r²SCAN+U predicts that MnTi2O4 [I4_1/a] has a formation energy per atom of -2.86 eV/atom.
DFT-r2SCAN gives Cs2SrF4 [I4/mmm] a D_calc of 4.26 g/cc, an energy relative to the most stable decomposition products of 19 meV per atom and a cohesive energy of 4.38 eV/atom.
RPBE predicts that LaCuSi(10-12) [P6_3/mmc] has an energy of adsorption of OH (GGA-RPBE) of -1.57 eV, a ΔE_Cl (RPBE) of -2.29 eV and a difference in adsorption energy (Cl minus OH) calculated with the RPBE functional of -0.716 eV.
DFT-r2SCAN gives Mn3ZnC [Pm-3m] a mean atomic volume of 12.6 Å^3/atom.
DFT-HSE06 gives Ca2Sn3O8 [C2/m] a calculated minimum vertical gap between the valence and conduction bands of 4.65 eV, a D_calc of 5.21 g/cc and an energy relative to the most stable decomposition products of -3 meV per atom.
DFT-r2SCAN predicts that AgCuAl2O4 [P-6m2] (remark: or more) has a largest principal effective mass of holes of 50 mₑ.
DFT-r2SCAN predicts that HfTi7O16(010) [P1] has a surface formation energy of 1.16 J/m2.
RPBE gives Ru2O5(20-1) [C2/c] an energy of adsorption of CH3 (GGA-RPBE) of 0.41 eV.
DFT-r2SCAN predicts that Cu7Ge3(11-2) [C2/m] has an E_vac − EF of 4.67 eV.
DFT-r2SCAN predicts that cubic Laves phase CuBe2 has a bulk elastic modulus of 146 GPa.
DFT-HSE06 predicts that ZrGeO4 [I4_1/amd] has a calculated E_gap of 6.37 eV.
r²SCAN+rVV10 gives KCaAsTe3(100) [P2_1/c] a VBM depth below vacuum of 4.00 eV.
DFT-r2SCAN gives a neutral Cu vacancy defect in LaCu4Ag [Cmmm] (in the copper-rich limit) a formation energy E_f of 0.84 eV.
DFT-r2SCAN gives RbCuO2 [Cmcm] a net magnetic moment μ of 0.00 μB/atom.
DFT-r2SCAN gives TmBiO3 [R3c] a bulk elastic modulus of 59 GPa.
DFT-r2SCAN predicts that the (11-23) surface of Gd3InO6 [R-3] has a surface formation energy of 1.24 J/m2.